Task: estimate the r²SCAN+rVV10 result for a Cl atom (bonded to W, and to Hf of the surface; one of 3 alike) of intact adsorbed WCl6 on HfO2(-111) (monoclinic, hydroxylated, 2.3 terminal OH nm⁻² + 2.3 bridging OH nm⁻²) (adsorbed at a surface density of 0.76 × 10¹⁴ per cm²) (remark: at best metastable, as a reacted form is lower; a bond of the surface opens).
Answer: Cl–W bond length 2.41 Å, length of the Cl-Hf bond to the substrate 2.79 Å and height z (z = 0 at the top heavy atom of the adsorbate-free surface) 0.8 Å

Task: estimate the r²SCAN+rVV10 result for the reaction B-O-H* + ZrCl4 → B-O-ZrCl3* + HCl (next cycle's ligand exchange; following O-H* + BCl3 → O-BCl2* + HCl and then O-BCl2* + H2O → O-BCl(OH)* + HCl and then O-BCl(OH)* + H2O → O-B(OH)2* + HCl; the grafted B is bonded to one O of the surface) on (101)-oriented alpha-cristobalite SiO2 with a silanol number of 4.9 OH/nm2 (all single silanols) (A_cell = 1.63 nm²).
Answer: Zr–O interatomic distance for the new bond in the product structure 1.95 Å